The (110) surface of Mg4Ga2N (space group I41/amd) (4.5 Å film) was studied in PET-OMAD-S (machine-learned potential), where its surface energy equals 1.08 J m⁻².
The (100) surface of ScNiAlN (space group P4/nmm) (5.0 Å film) was studied in r2SCAN, where its surface energy equals 1.85 J m⁻².
Within MACE-MPA-0 (machine-learned potential), a (110) slab of V-Mn-Ga compound VMnGa (space group I4mm) (12.6 Å slab) is found to have a surface energy of 1.83 J m⁻².
The (11-20) surface of Co4NiCu (space group P3m1) (7.4 Å film) was studied in r2SCAN, where its surface energy equals 2.42 J m⁻².
A (100) slab of Mg-Zn-Ga compound Mg3ZnGa4 (space group Immm) (4.5 Å slab) was studied in HSE06 (remark: doubtful: it includes the strain energy of another functional's geometry), where its surface energy equals 0.64 J m⁻².
A (100) slab of tantalum aluminum silicide Ta4AlSi (space group I422) (9.3 Å slab) was studied in HSE12s (remark: doubtful: it includes the strain energy of another functional's geometry), where its surface energy equals 3.26 J m⁻².
Within HSE06, the (100) surface of AgF2 (space group I4/mcm) (8.3 Å film) (remark: doubtful: it includes the strain energy of another functional's geometry) is found to have a surface energy of 0.17 J m⁻².
A (110) slab of Sc-Zr-Rh compound Sc4ZrRh5 (space group P4/mmm) (6.8 Å slab) was studied in PET-OMat-S (machine-learned potential), where its surface energy equals 1.50 J m⁻².
The (001) surface of PdHg (space group P213) (10.4 Å film) was studied in HSEsol+SOC (remark: doubtful: it includes the strain energy of another functional's geometry), where its surface energy equals 0.96 J m⁻².
Within HSE06, a (010) slab of Mg-Zn-Ga compound MgZnGa (space group C2/m) (8.5 Å slab) (remark: doubtful: it includes the strain energy of another functional's geometry) is found to have a surface energy of 0.81 J m⁻².
The (11-20) surface of BaSc2S3 (space group P-3m1) (7.6 Å film) was studied in optB88-vdW, where its surface energy equals 0.92 J m⁻².
A (11-20) slab of barium zirconium phosphide BaZrP2 (space group R-3m) (3.9 Å slab) was studied in HSE06 (remark: doubtful: it includes the strain energy of another functional's geometry), where its surface energy equals 0.58 J m⁻².
Within PBEsol, a (10-10) slab of zirconium nitride Zr3N (space group R-3c) (8.1 Å slab) is found to have a surface energy of 2.15 J m⁻².
A (11-20) slab of Sr-Bi compound Sr3Bi2 (space group P-3m1) (5.6 Å slab) was studied in PBEsol, where its surface energy equals 0.51 J m⁻².
A (001) slab of KAsF6 (space group C2/m) (12.6 Å slab) was studied in LDA (remark: doubtful: it includes the strain energy of another functional's geometry), where its surface energy equals 0.11 J m⁻².
The (10-11) surface of AlB2-type CrB2 (space group P6/mmm) (3.9 Å film) was studied in r2SCAN (remark: doubtful: it includes the strain energy of another functional's geometry), where its surface energy equals 2.01 J m⁻².
Within BEEF-vdW, a (100) slab of Y-Pd-Al compound YPd5Al2 (space group I4/mmm) (8.2 Å slab) (remark: doubtful: it includes the strain energy of another functional's geometry) is found to have a surface energy of 1.48 J m⁻².
A (010) slab of Hf-Au-Zn compound Hf2Au8Zn (space group Immm) (9.8 Å slab) was studied in r2SCAN+SOC (remark: doubtful: it includes the strain energy of another functional's geometry), where its surface energy equals 1.29 J m⁻².
Within MACE-MPA-0 (machine-learned potential), a (110) slab of Rh-Ag compound RhAg8 (space group I4/mmm) (12.0 Å slab) is found to have a surface energy of 0.80 J m⁻².
A (11-20) slab of tr6-CaSi2 (3.9 Å slab) was studied in mBEEF (remark: doubtful: it includes the strain energy of another functional's geometry), where its surface energy equals 0.90 J m⁻².
Within HSE06, a (101) slab of Ni-Cu-Al compound Ni3CuAl2 (space group P4/mmm) (8.2 Å slab) (remark: doubtful: it includes the strain energy of another functional's geometry) is found to have a surface energy of 2.20 J m⁻².
A (110) slab of Ba-Cu-Bi compound BaCuBi (space group I4_1md) (5.0 Å slab) was studied in MACE-MPA-0 (machine-learned potential), where its surface energy equals 0.45 J m⁻².
Within LDA, a (110) slab of calcium hafnium oxide Ca2Hf3O8 (space group C2/m) (10.9 Å slab) (remark: doubtful: it includes the strain energy of another functional's geometry) is found to have a surface energy of 1.38 J m⁻².
A (0001) slab of Pd (space group R-3m) (4.5 Å slab) was studied in HSE06 (remark: doubtful: it includes the strain energy of another functional's geometry), where its surface energy equals 1.22 J m⁻². Experimentally, Pd (fcc, Fm-3m) has a mean surface energy of 2.1 J/m².
Within PBEsol, a (001) slab of thallium tantalum selenide TlTaSe3 (space group Pnma) (22.1 Å slab) is found to have a surface energy of 0.13 J m⁻².
A (100) slab of Cs2CaCl2I2 (space group I4/mmm) (8.1 Å slab) was studied in HSE06, where its surface energy equals 0.18 J m⁻².
A (110) slab of Mn-Co-Pt-Al compound MnCoPtAl (space group F-43m) (6.3 Å slab) was studied in SevenNet-0 (machine-learned potential), where its surface energy equals 1.54 J m⁻².
The (100) surface of TiTa2W8 (space group C2/m) (15.6 Å film) was studied in HSE06 (remark: doubtful: it includes the strain energy of another functional's geometry), where its surface energy equals 3.71 J m⁻².
The (110) surface of NbW2Ge2Si4 (space group I4mm) (9.2 Å film) was studied in r2SCAN, where its surface energy equals 2.12 J m⁻².
Within r2SCAN, the (10-10) surface of Sc3Ru2NiSn3 (space group P-62m) (6.4 Å film) is found to have a surface energy of 1.66 J m⁻².
A (11-20) slab of ZrTi3C2S2 (space group P3m1) (8.1 Å slab) was studied in HSE06 (remark: doubtful: it includes the strain energy of another functional's geometry), where its surface energy equals 2.36 J m⁻².
A (010) slab of Y-Ni-Ga compound Y2Ni2Ga (space group Immm) (5.3 Å slab) was studied in HSE06 (remark: doubtful: it includes the strain energy of another functional's geometry), where its surface energy equals 1.39 J m⁻².